| crystal | symmetry | case | theory | remark | result |
|---|---|---|---|---|---|
| clean AlAs(110) | - | band of the As-H stretch of AsH bonded to Al and C (one mode per cell) at the reacting site after the step AsH2C(CH3)3(g) → AsHC(CH3)3* + H* (at two bonded surface atoms (bare Al and bare As)), computational cell 1.4 nm² in area | r2SCAN+rVV10 | not checked against measurements; the product may have lower forms | infrared band strength per cell for out-of-plane polarisation 2.2 km/mol |
| β-Si₃N₄(0001) surface with 6.0 OH groups and 6.0 NH groups per nm² | - | etch step (*N)2(*NH)Si(OH) + HF(g) → (*N)2SiF(OH)···*NH2 (HF adding across the Si-N back bond (to *NH)), simulation box with 1.50 nm² in-plane area | r2SCAN+rVV10 | this method missed its lab check on barriers; the surface is metastable, as it has a lower form | reaction barrier measured from the adsorbed initial state 1.07 eV; relative TS energy (separated reactants = 0) 0.48 eV; E_a,rev (from an intermediate) 0.17 eV |
| RuAl | Pm-3m | in biaxial tension in (110), equal strains in the plane, free along its normal | r2SCAN | run without spin, though a magnetic state lies lower at the highest stress | strain energy E_s at biaxial strain ε = 0.8% 2.1 meV/atom; strain energy E_s at biaxial strain ε = 2% 13.1 meV/atom; strain energy E_s at biaxial strain ε = 4% 49.5 meV/atom; strain energy E_s at biaxial strain ε = 6% 104.6 meV/atom |
| gaseous ZrClI | - | name: chloroiodozirconium | PBE0-D3(BJ)//ωB97X-D3(BJ) | not a one-electron transition, so may not be a spectrum's first strong band | ionization energy without geometry relaxation 7.40 eV |
| bare TiN(100) | - | reaction SiH3(nBu) → C4H11Si* + H* (by C-H scission, with the H going to the surface's N; SiH3(nBu) = butylsilane), 1.16 nm² cell, gas at 10 Pa | transition-state theory on rev-vdW-DF2//r2SCAN+rVV10 | this method missed its lab check on sticking probabilities; the product can fall back, so it assumes a further step that takes 1 s; with estimated vibrations | log10 of the net rate per site in s⁻¹ at 150 °C, ignoring competing reactions -14.4; log10 of the net rate per site in s⁻¹ at 250 °C, ignoring competing reactions -14.3; log10 of the net rate per site in s⁻¹ at 350 °C, ignoring competing reactions -14.3; log10 of the net rate per site in s⁻¹ at 450 °C, ignoring competing reactions -14.2 |
| an isolated pair of neutral C and Rh atoms | - | lowest electronic state found, relative to the separate atoms | scalar-relativistic PBE0 | not checked against measurements | pair potential V(r) at r = 0.45 Å 750.6 eV; pair potential V(r) at r = 0.5 Å 557.3 eV; pair potential V(r) at r = 0.6 Å 316.8 eV; pair potential V(r) at r = 0.7 Å 175.7 eV; pair potential V(r) at r = 0.8 Å 94.58 eV; pair potential V(r) at r = 0.9 Å 49.60 eV |
| oxygen vacancy in amorphous gallium–zinc oxide (Ga:Zn atomic ratio 5:1) | - | - | HISS + transition-state theory with r2SCAN prefactors | a learned potential made the glass; not checked against measurements | σ(E_a) of the defect diffusivity across samples, q = +2, T = 100–400 °C 0.33 eV |
| pseudomorphic Al₀.₂₅Ga₀.₇₅As on GaAs(001) | - | interface #2 | TASK | the alloy is an ordered stand-in; not checked against measurements | conduction band offset (CBM of Al0.25Ga0.75As less that of GaAs) 0.20 eV |
| a-InGaZnO₄ (low density, 4.75 g/cc) | - | O atom (bonded to 1 In, 1 Ga and 1 Zn at 1.83 to 2.09 Å) (the higher in coupling of 2 such), undefected host, quenched structure no. 7 | r2SCAN with semicore states | such values missed their lab check; a learned potential made the glass | electric quadrupole coupling constant C_Q of the O-17 nucleus 5.16 MHz |
| amorphous In-Ga mixed oxide with a molar In-to-Ga ratio of 1:1 | - | In atom (neighbours O at 2.09, 2.14, 2.22, 2.22, 2.26 and 2.27 Å; nearest metal In at 3.26 Å), undefected host, quenched structure no. 3 | LAK ΔSCF on r2SCAN geometries | not checked against measurements; a learned potential made the glass | E_B(In 3d) − ⟨E_B(In 3d, defect-free film)⟩ -0.21 eV |
| a-SiO₂ with an OH site density of 4.1 sites/nm² | - | reaction O-H* + HfCp(NMe2)3 → O-Hf(C5H5)(NMe2)2* + HNMe2 (HfCp(NMe2)3 = (cyclopentadienyl)tris(dimethylamido)hafnium) at a full inhibitor layer of butylphosphonic acid (bound by BuPO3H2 + OH* → PC4H10O3* + H2O; 3.4 per nm²), less one molecule per cell,, 1.45 nm² of surface per supercell | ωB97M-V//r2SCAN+rVV10 | not checked against measurements; a spectator ligand has slipped on or left its metal; one patch of a glass that a learned potential made; the slab has a lower form | E_TS − E(separated reactants) -0.11 eV; energy barrier with respect to the adsorbed state 1.09 eV; E_TS(inhibited) − E_TS(uninhibited), each at its best site 1.60 eV; reaction energy to the adsorbed products, relative to the separated reactants -0.55 eV; ΔE_rxn (separated reactants → separated products) -0.43 eV |
| Si-O bond hydrolysis (Zr silicate cluster: Si(OH)₃-OZr(OH)₃, acid: H₃O⁺, solvent: water) | - | associative pathway, 3 additional explicit waters, etchant concentration 1 mol/L | r2SCAN-D4/SMD//B3LYP-D4 | this method missed its lab check; includes the metal's uptake of water; the metal may hold too few waters; forms with a further bridge, which can be much lower, were left out | Gibbs energy change ΔG for forming the prereaction complex from the separated reactants at 25 °C -52.5 kJ/mol; ΔG‡(TS1) vs. separated reactants (Si–O formation, 25 °C) 21.0 kJ/mol; G_rel of the 1st intermediate (adduct, T = 25 °C, referenced to separated reactants) 10.9 kJ/mol; Gibbs free energy change from the separated reactants to the second intermediate, an adduct, at 25 °C -0.1 kJ/mol; Gibbs free energy of TS3 (Si-O bond cleavage) relative to the separated reactants at 25 °C 16.0 kJ/mol; ΔG(separated reactants → product complex) at 25 °C -33.4 kJ/mol |